Simulation summary

r²SCAN gives Ge on Al's site next to interstitial H in α-Al2O3 (R-3c) (charge -2, C3 symmetry, atom: the defect's H, with 1 Ge and 1 Al as neighbours) a largest eigenvalue of the on-site force-constant matrix (all other atoms held fixed) of 21.9 eV/Å², a second-largest eigenvalue of the single-atom Hessian (all other atoms frozen) of 5.22 eV/Å², a lowest eigenvalue of the single-atom Hessian (all other atoms frozen) of 5.18 eV/Å² and a harmonic zero-point energy difference (H minus D) of 86 meV.
r²SCAN gives Ge_Si-Fᵢ in diamond cubic Si (No. 227) (charge +1, C1 but nearly Cs symmetry, atom: the defect's F, with 2 Si as neighbours) a largest eigenvalue of the on-site force-constant matrix (all other atoms held fixed) of 21.4 eV/Å², a second-largest eigenvalue of the single-atom Hessian (all other atoms frozen) of 0.93 eV/Å² and a lowest eigenvalue of the single-atom Hessian (all other atoms frozen) of 0.76 eV/Å².
r²SCAN predicts that Zr_Si-Oᵢ in α-quartz O₂Si (charge -1, C1 symmetry, atom: the defect's O, with 1 Si, 1 O and 1 Zr as neighbours) has a largest eigenvalue of the on-site force-constant matrix (all other atoms held fixed) of 17.4 eV/Å², a second-largest eigenvalue of the single-atom Hessian (all other atoms frozen) of 15.3 eV/Å² and a lowest eigenvalue of the single-atom Hessian (all other atoms frozen) of 5.35 eV/Å².
r²SCAN gives Al_Hf-Si_Hf in ferroelectric orthorhombic HfO₂ (charge -3, C1 symmetry, atom: the defect's Al, with 6 O as neighbours) a largest eigenvalue of the on-site force-constant matrix (all other atoms held fixed) of 26.7 eV/Å², a second-largest eigenvalue of the single-atom Hessian (all other atoms frozen) of 13.5 eV/Å² and a lowest eigenvalue of the single-atom Hessian (all other atoms frozen) of 10.6 eV/Å².
r²SCAN predicts that Fᵢ-Oᵢ in 4H-CSi (4H polytype, charge -1, Cs symmetry, atom: the defect's O, with 1 C and 2 Si as neighbours) has a largest eigenvalue of the on-site force-constant matrix (all other atoms held fixed) of 53.8 eV/Å², a second-largest eigenvalue of the single-atom Hessian (all other atoms frozen) of 25.8 eV/Å² and a lowest eigenvalue of the single-atom Hessian (all other atoms frozen) of 4.13 eV/Å².
r²SCAN gives Fe on Ga's site next to interstitial N in wurtzite GaN (P63mc) (charge -1, Cs symmetry, atom: the defect's N, with 1 N, 2 Ga and 1 Fe as neighbours) a largest eigenvalue of the on-site force-constant matrix (all other atoms held fixed) of 42.3 eV/Å², a second-largest eigenvalue of the single-atom Hessian (all other atoms frozen) of 15.4 eV/Å² and a lowest eigenvalue of the single-atom Hessian (all other atoms frozen) of 11.5 eV/Å².
r²SCAN gives C on O's site next to interstitial H in monoclinic ZrO2 (P21/c) (charge +1, at a 3-fold site of O, C1 symmetry, atom: the defect's C, with 1 H, 1 O and 3 Zr as neighbours) a largest eigenvalue of the on-site force-constant matrix (all other atoms held fixed) of 41.3 eV/Å², a second-largest eigenvalue of the single-atom Hessian (all other atoms frozen) of 24.9 eV/Å² and a lowest eigenvalue of the single-atom Hessian (all other atoms frozen) of 10.7 eV/Å².
r²SCAN predicts that Si_Ga-Zn_Ga in monoclinic GaInO₄Zn (No. 10) (Ga and Zn ordered in rows, charge 0, C1 symmetry, atom: the defect's Si, with 4 O as neighbours) has a largest eigenvalue of the on-site force-constant matrix (all other atoms held fixed) of 46.6 eV/Å², a second-largest eigenvalue of the single-atom Hessian (all other atoms frozen) of 41.1 eV/Å² and a lowest eigenvalue of the single-atom Hessian (all other atoms frozen) of 29.5 eV/Å².
r²SCAN gives Al_Si-Si_N in β-N₄Si₃ (charge +4, Cs symmetry, atom: the defect's Al, with 4 N as neighbours) a largest eigenvalue of the on-site force-constant matrix (all other atoms held fixed) of 27.9 eV/Å², a second-largest eigenvalue of the single-atom Hessian (all other atoms frozen) of 14.1 eV/Å² and a lowest eigenvalue of the single-atom Hessian (all other atoms frozen) of 11.1 eV/Å².
r²SCAN gives Al_Hf-Hᵢ in monoclinic HfO₄Zr (No. 7) (polar orthorhombic phase, Hf and Zr in alternate (001) planes, charge -2, C1 symmetry, atom: the defect's H, with 1 Zr, 5 O and 2 Hf as neighbours) a largest eigenvalue of the on-site force-constant matrix (all other atoms held fixed) of 8.73 eV/Å², a second-largest eigenvalue of the single-atom Hessian (all other atoms frozen) of 4.82 eV/Å², a lowest eigenvalue of the single-atom Hessian (all other atoms frozen) of 4.16 eV/Å² and a harmonic zero-point energy difference (H minus D) of 67 meV.
r²SCAN predicts that Ca_Ga-Hᵢ in monoclinic Ga₂O₃ (charge 0, at a 6-fold site of Ga, C1 symmetry, atom: the defect's H, with 1 O as neighbours) has a largest eigenvalue of the on-site force-constant matrix (all other atoms held fixed) of 29.9 eV/Å², a second-largest eigenvalue of the single-atom Hessian (all other atoms frozen) of 6.21 eV/Å², a lowest eigenvalue of the single-atom Hessian (all other atoms frozen) of 3.09 eV/Å² and a harmonic zero-point energy difference (H minus D) of 89 meV.